dielectric-dependent r2SCAN hybrid on r2SCAN geometries gives N on C's site at the Lomer edge dislocation in C (space group Fd-3m) (Burgers vector 1/2⟨110⟩, line along ⟨110⟩, glide plane (001), core structure: 5/7 ring, one defect per 10.1 Å of line) (remark: the same calculation in r2SCAN missed its lab check in Si; may be much too strong, as the cell's other dislocations add to the shear; the crystal between the cell's cores is strongly sheared) a defect–dislocation interaction energy at E_F = E_g/2 above the VBM, attraction counted as positive, charge 0 at the core and +1 in bulk of 2.07 eV. r2SCAN meta-GGA predicts that iron on the aluminum sublattice at the Al-core 30° Shockley partial dislocation in AlAs (space group F-43m, #216) (Burgers vector 1/6⟨112⟩, line along ⟨110⟩, glide plane (111), core structure: glide set, with its core atoms paired along the line, one defect per 16.1 Å of line) (remark: this method missed its lab check in Si; includes the potential of a charged line, which depends on the cell) has a binding energy to the dislocation (positive = attractive) at a Fermi level 0.69 eV above the VBM of 0.79 eV and a binding energy to the dislocation (positive = attractive) at a Fermi level 1.4 eV above the VBM of 0.10 eV. HSE06 on r2SCAN geometries gives W interstitial at the perfect screw dislocation in Si (space group Fd-3m, #227) (Burgers vector 1/2⟨110⟩, line along ⟨110⟩, core structure: glide set, reconstructed with a double period, one defect per 15.4 Å of line) (remark: the same calculation in r2SCAN missed its lab check) a binding energy to the dislocation (positive = attractive) at a Fermi level 0.22 eV above the VBM of 0.86 eV and a binding energy to the dislocation (positive = attractive) at a Fermi level 0.95 eV above the VBM of 1.07 eV. DFT (PBEsol) predicts that W-site Zr at an edge dislocation with b ∥ ⟨100⟩ in W (space group Im-3m, #229) (b = ⟨100⟩, ξ ∥ ⟨011⟩, (011) glide plane, defect repeated periodically every 8.9 Å along the line) (remark: the same calculation in r2SCAN missed its lab check) has a binding energy to the dislocation (positive = attractive) of 1.46 eV. HSE06 on r2SCAN geometries gives Cu on Zn's site at the S core of the 30° Shockley partial in ZnS (space group F-43m) (Burgers vector 1/6⟨112⟩, line along ⟨110⟩, glide plane (111), core structure: glide set, unreconstructed, one defect per 15.2 Å of line) (remark: the same calculation in r2SCAN missed its lab check in Si; includes the potential of a charged line, which depends on the cell) a binding energy to the dislocation (positive = attractive) at a Fermi level 1.42 eV above the VBM of 0.53 eV and a binding energy to the dislocation (positive = attractive) at a Fermi level 3.14 eV above the VBM of -0.31 eV. RPBE on PBEsol geometries gives substitutional Cu (Ta site) at the mixed-character 1/2⟨111⟩ dislocation with 71° between line and Burgers vector in Ta (space group Im-3m, #229) (slip vector 1/2⟨111⟩ on (110), line sense along ⟨111⟩, one defect per 8.5 Å of dislocation length) (remark: the same calculation in r2SCAN missed its lab check) a binding energy to the dislocation (positive = attractive) of 0.79 eV. r2SCAN meta-GGA predicts that interstitial H at the In core of the 30° Shockley partial in InP (space group F-43m) (Burgers vector 1/6⟨112⟩, line along ⟨110⟩, glide plane (111), core structure: glide set, with its core atoms paired along the line, one defect per 16.7 Å of line) (remark: this method missed its lab check in Si; includes the potential of a charged line, which depends on the cell) has a defect–dislocation binding energy for q = +1, positive for attraction of 1.27 eV. r2SCAN meta-GGA predicts that N interstitial at the C-core 90° basal Shockley partial dislocation in SiC (space group P6_3mc, #186) (4H polytype, Burgers vector 1/3⟨1-100⟩, line along ⟨11-20⟩, glide plane (0001), core structure: glide set, with the double-period reconstruction, one defect per 12.3 Å of line) (remark: this method missed its lab check in Si) has a defect–dislocation binding energy for q = 0, positive for attraction of 4.20 eV, a defect–dislocation binding energy for q = +1, positive for attraction of 4.60 eV and a defect–dislocation binding energy for q = -1, positive for attraction of 3.81 eV. HSE06 on r2SCAN geometries predicts that Au_Ge at the 90° Shockley partial in Ge (space group Fd-3m, #227) (Burgers vector 1/6⟨112⟩, line along ⟨110⟩, glide plane (111), core structure: glide set, with the double-period reconstruction, one defect per 16.1 Å of line) (remark: the same calculation in r2SCAN missed its lab check in Si; an electronic state is unsure) has a binding energy to the dislocation (positive = attractive) at a Fermi level 0.04 eV above the VBM of 1.17 eV and a binding energy to the dislocation (positive = attractive) at a Fermi level 0.61 eV above the VBM of 1.42 eV. HSE06 on r2SCAN geometries predicts that Sn_Ga substitutional defect at a 90° Shockley partial with As core in GaAs (space group F-43m, #216) (Burgers vector 1/6⟨112⟩, line along ⟨110⟩, glide plane (111), core structure: glide set, with the double-period reconstruction, one defect per 16.0 Å of line) (remark: the same calculation in r2SCAN missed its lab check in Si; includes the potential of a charged line, which depends on the cell) has a binding energy to the dislocation (positive = attractive) at a Fermi level 0.25 eV above the VBM of -0.12 eV and a binding energy to the dislocation (positive = attractive) at a Fermi level 1.11 eV above the VBM of 1.39 eV. HSE06 on r2SCAN geometries gives Fe substituting for Ga at an a-type threading edge dislocation (TED) in GaN (space group P6_3mc, #186) (Burgers vector 1/3⟨11-20⟩, line along [0001], glide plane (1-100), core structure: 8 ring, one defect per 10.4 Å of line) (remark: the same calculation in r2SCAN missed its lab check in Si) a binding energy to the dislocation (positive = attractive) at a Fermi level 0.65 eV above the VBM of 0.69 eV and a binding energy to the dislocation (positive = attractive) at a Fermi level 2.84 eV above the VBM of 1.21 eV. r2SCAN meta-GGA gives iron on the boron sublattice at the B-core 30° Shockley partial dislocation in BAs (space group F-43m, #216) (Burgers vector 1/6⟨112⟩, line along ⟨110⟩, glide plane (111), core structure: glide set, with its core atoms paired along the line, one defect per 13.5 Å of line) (remark: this method missed its lab check in Si; the clean dislocation would itself be charged; an electronic state is unsure) a defect–dislocation interaction energy at E_F = E_g/2 above the VBM, attraction counted as positive, charge 0 at the core and -1 in bulk of 1.12 eV. DFT (PBEsol) gives interstitial O at the 1/2⟨110⟩ 60° dislocation in Pt (space group Fm-3m) (Burgers vector 1/2⟨110⟩, line along ⟨110⟩, glide plane (111), one defect per 8.3 Å of line) (remark: the same calculation in r2SCAN missed its lab check in other metals) a binding energy to the dislocation (positive = attractive) of 1.24 eV. dielectric-dependent r2SCAN hybrid on r2SCAN geometries predicts that phosphorus on the antimony sublattice at the Sb-core 30° Shockley partial dislocation in GaSb (space group F-43m, #216) (Burgers vector 1/6⟨112⟩, line along ⟨110⟩, glide plane (111), core structure: glide set, with its core atoms paired along the line, one defect per 17.3 Å of line) (remark: the same calculation in r2SCAN missed its lab check in Si; an electronic state is unsure) has a defect–dislocation binding energy for q = 0, positive for attraction of 0.28 eV. dielectric-dependent r2SCAN hybrid on r2SCAN geometries predicts that As on Se's site at the Zn core of the 30° Shockley partial in ZnSe (space group F-43m) (Burgers vector 1/6⟨112⟩, line along ⟨110⟩, glide plane (111), core structure: glide set, unreconstructed, one defect per 16.0 Å of line) (remark: the same calculation in r2SCAN missed its lab check in Si; includes the potential of a charged line, which depends on the cell) has a defect–dislocation binding energy for q = -1, positive for attraction of 0.72 eV. r2SCAN on PBEsol geometries predicts that interstitial O at the 1/2⟨110⟩ 60° dislocation in Au (space group Fm-3m) (Burgers vector 1/2⟨110⟩, line along ⟨110⟩, glide plane (111), one defect per 8.7 Å of line) (remark: this method missed its lab check in other metals) has a binding energy to the dislocation (positive = attractive) of 0.48 eV.